ZrHf3Te3S2Se3 in Cm | GGA-PBE (remark: doubtful: it includes the strain energy of another functional's geometry) | energy relative to the composition-weighted average of Hf3ZrS5Se3 and Hf3ZrTe5Se3 in their Cm forms: 4.939 meV/atom